Simulation summary

According to GGA-PBE, ordered Hf₀.₅Ti₁.₅N (010) (space group Amm2) (d_slab = 3.5 Å) (remark: doubtful: it includes the strain energy of another functional's geometry) has a surface energy of 2.17 J/m².
According to RPBE, β-Sn₃N₄ (0001) (space group P6₃/m) (d_slab = 3.4 Å) (remark: doubtful: it includes the strain energy of another functional's geometry) has a surface energy of 0.75 J/m².
At the GGA-PBE level, CoNiGeSi (001) (space group P2₁) (d_slab = 9.2 Å) shows a surface energy of 0.98 J/m².
At the GGA-PBE level, TiSe (001) (space group Pnma) (d_slab = 6.3 Å) shows a surface energy of 0.77 J/m².
According to PW91, SnGe₂SeTe₂ (010) (space group Cm) (d_slab = 6.3 Å) (remark: doubtful: it includes the strain energy of another functional's geometry) has a surface energy of 0.33 J/m².
At the MACE-MPA-0 (machine-learned potential) level, MgO (110) (d_slab = 8.8 Å) shows a surface energy of 2.01 J/m². Experimentally, MgO (Fm-3m) has a mean surface energy of 1.2 J/m² (298 K).
According to GGA-PBE, the (010) surface of Ni3Al2Sb2 (space group Cm) (5.9 Å film) has a surface energy of 1.11 J/m².
According to GGA-PBEsol, ZnSiN₂ (112̄0) (space group P3m1) (d_slab = 7.6 Å) has a surface energy of 1.21 J/m².
At the PET-OMat-S (machine-learned potential) level, the (10-10) surface of wurtzite CdS (space group P63mc) (14.5 Å film) shows a surface energy of 0.32 J/m².
According to GGA-PBE, ordered In₀.₂Al₀.₈As₀.₈Sb₀.₂ (010) (space group Imm2) (d_slab = 8.2 Å) (remark: doubtful: it includes the strain energy of another functional's geometry) has a surface energy of 0.62 J/m².
At the GGA-PBEsol level, the (110) face of gupeiite (Fe₃Si) (d_slab = 5.9 Å) shows a surface energy of 2.59 J/m².
At the r²SCAN level, AgTaO₃ (112̄0) (space group R3̄c) (d_slab = 10.9 Å) (remark: doubtful: it includes the strain energy of another functional's geometry) shows a surface energy of 0.97 J/m².
According to GGA-PBEsol, the (001) surface of TiNbN2 (space group I41/amd) (6.4 Å film) has a surface energy of 1.54 J/m².
At the vdW-DF level, the (010) surface of Ga3AlAs3Sb (space group Cm) (4.1 Å film) (remark: doubtful: it includes the strain energy of another functional's geometry) shows a surface energy of 0.45 J/m².
At the MACE-MPA-0 (machine-learned potential) level, Pd₃Ni (001) (space group C2/c) (d_slab = 8.8 Å) shows a surface energy of 1.42 J/m².
At the DFT-LDA level, the (110) surface of AlBAs2 (space group C2/m) (3.5 Å film) (remark: doubtful: it includes the strain energy of another functional's geometry) shows a surface energy of 0.88 J/m².